{"compound": "initially bare monoclinic HfO2(-111), after adding 10.7 HCl per nm²", "system": "one impact of a neutral 25 eV Ar atom, incidence: normal, impact parameters: 1.65 Å (Cl, 1.4 Å deep) and 0.67 Å (H, 4.0 Å deep), slab temperature: 0 K, depth origin: topmost host atom, positive downward", "method": "r2SCAN molecular dynamics", "remark": "the total energy wasn't well conserved; one trajectory, not a mean", "kinetic energy of the substrate at t = 544.5 fs [eV]": 6.34, "kinetic energy of the substrate at t = 626.6 fs [eV]": 5.74}
{"compound": "bare Mo(110)", "system": "one impact of a neutral 5 eV F atom, incident along the normal, on a line that passes 0.87 Å from Mo at the top and 0.84 Å from Mo 2.1 Å below the top, slab at 0 K, depths below the host's highest atom, negative above it", "method": "r2SCAN molecular dynamics", "remark": "one trajectory, not a mean", "kinetic energy of the substrate at t = 39.8 fs [eV]": 2.40, "kinetic energy of the substrate at t = 47.3 fs [eV]": 1.81, "kinetic energy of the substrate at t = 137.6 fs [eV]": 2.06, "kinetic energy of the substrate at t = 261.5 fs [eV]": 1.90, "kinetic energy of the substrate at t = 396.2 fs [eV]": 2.63, "kinetic energy of the substrate at t = 596.7 fs [eV]": 2.23}
{"compound": "dimerized Si(100) (2×1) with a single F chemisorbed on every dimer atom", "system": "one impact of a neutral 25 eV F atom, 0° incidence (along the normal), aimed 0.1 Å from the top Si atom, passing an F 1.5 Å above the top at 0.59 Å and an Si at the top at 0.10 Å, slab temperature 0 K, depths from the uppermost host atom, positive into the slab", "method": "r2SCAN molecular dynamics", "remark": "one trajectory, not a mean", "kinetic energy of the substrate at t = 24.9 fs [eV]": 14.75, "kinetic energy of the substrate at t = 30.9 fs [eV]": 14.07, "kinetic energy of the substrate at t = 85 fs [eV]": 13.24, "kinetic energy of the substrate at t = 160 fs [eV]": 6.10, "kinetic energy of the substrate at t = 329.3 fs [eV]": 10.00, "kinetic energy of the substrate at t = 445.1 fs [eV]": 8.23}
{"compound": "pristine Ge(100) in the p(2×2) asymmetric-dimer structure", "system": "one impact of a neutral 50 eV Ar atom, θ_i = 0°, b = 0.78 Å from Ge at −3.0 Å and 1.28 Å from Ge at −4.4 Å relative to the top, T_slab = 0 K, depth positive below the host's top atom and negative above", "method": "r2SCAN molecular dynamics", "remark": "one trajectory, not a mean", "kinetic energy of the substrate at t = 0.8 fs [eV]": 0.00, "kinetic energy of the substrate at t = 5 fs [eV]": 0.00, "kinetic energy of the substrate at t = 9.2 fs [eV]": 0.00, "kinetic energy of the substrate at t = 13.4 fs [eV]": 0.00, "kinetic energy of the substrate at t = 17.6 fs [eV]": 0.01, "kinetic energy of the substrate at t = 22 fs [eV]": 0.10}